Simulation summary

When the C_O-Si_Hf complex in baddeleyite-type HfO2 (O site surrounded by 3 Hf atoms averaging 2.08 Å away, m_tot(q = +3) = 1 μB, m_tot(q = +2) = 0 μB) is calculated with r²SCAN + one-dimensional multiphonon theory with HSE06 coupling (remark: it has rearranged away from the named sites; the host also self-traps holes; the repulsion is overstated; such values missed their lab check badly, and real capture can be far faster), the direct multiphonon capture cross-section at 300 K (hole capture at charge +2) is 5.4e-21 cm².
We ran DFT-HSE06 on Bi on Si's site next to Sb on Si's site in diamond cubic Si [Fd-3m] (net spin 1 μB at charge +1 and 0 μB at charge 0) (remark: it has rearranged away from the named sites; the pair isn't bound at some charges; such energies were too low in their lab check) and found that its vertical photoionization energy (electron release from charge 0) is 0.71 eV and its vertical emission energy if radiative (hole capture at charge 0) is 0.42 eV.
When the reaction Al* + NMe3(g) → Al(NMe3)* at a top Al atom (originally bonded to 3 F and 3 O) on fluorinated α-phase Al2O3(0001) with 10.2 F per square nanometre (reconstructed surface, 1.37 nm² cell) is calculated with r²SCAN+rVV10 (remark: not checked against measurements; a state may be metastable; the surface has many rebuilt forms, and lower ones may exist), the reaction energy of the ligand's uptake is -1.83 eV.
We ran transition-state theory on HSE06-D3(BJ)//r²SCAN+rVV10 with a CCSD(T) cluster correction on the etch step (*N)2(*NH)Si(SH) + HF(g) + H2O(g) → (*N)2(*NH)SiF + H2O(g) + H2S(g) (HF replacing SH, with H2O as the proton's relay) on (0001) surface of β-Si3N4 terminated by NH2 (6.0 nm⁻²) and NH (6.0 nm⁻²) (periodic slab with a lateral area of 1.50 nm²) (remark: r2SCAN+rVV10 missed its lab check on barriers; a barrierless path may exist; a higher saddle may lie on the way) and found that its log10 of the rate constant of crossing the barrier in s⁻¹ (from the adsorbed state, 25 °C) is -23.9, its log10 of the rate constant of crossing the barrier in s⁻¹ (from the adsorbed state, 250 °C) is -8.0 and its log10 of the rate constant of crossing the barrier in s⁻¹ (from the adsorbed state, 600 °C) is 0.5.
When an ordered monolayer of the silanetriol C10H7F17O3Si (O-H* + R-Si(OH)3 → O-Si(OH)2R* + H2O, R = 1H,1H,2H,2H-perfluorodecyl) on α-quartz SiO2(10-10) with 7.6 vicinal silanols per nm² (molecular coverage 3.82 nm⁻², 1 per periodic cell) is calculated with BEEF-vdW on rev-vdW-DF2 geometries (remark: not checked against measurements; the silanes aren't cross-linked), the reaction energy per molecule (from the uncoated surface and the gas, negative if favourable) is -1.06 eV.
We ran PBEsol on r²SCAN+rVV10 geometries on a freestanding (101)-oriented ZrO2 thin film 8 cation layers thick, cut from the ferroelectric orthorhombic Pca2_1 phase (bulk P along [001], HCl surface density of 3 per 37 Å² on each of the two faces) (remark: not checked against measurements; includes the effect of the field from its faces' net charge; the bare film is only metastable; it may have no barrier to the lower form; only metastable) and found that its energy change from the bare film (per HCl taken up, negative if favorable) is -1.391 eV.
We ran DFT-r2SCAN on an O atom (bonded to 2 Ga and 1 Zn; 3.63 Å from the defect) at an O vacancy holding two H (charge 0; as two H on metals; the missing O was bonded to 2 In, 1 Ga and 1 Zn; nearest metals In at 2.0 Å, Ga at 2.3 Å, Zn at 2.6 Å, In at 2.6 Å and Zn at 3.5 Å) in amorphous InGaZnO4 of low density (4.75 g/cm³) (remark: such values missed their lab check; a learned potential made the glass; includes a lasting rearrangement of the glass) and found that its quadrupole coupling C_Q of ¹⁷O is 5.20 MHz and its field-gradient asymmetry η is 0.77.